{"formula": "VCu4", "sg": "C2/m", "xc": "r2SCAN", "remark": "not the ground state", "bulk modulus [GPa]": 149}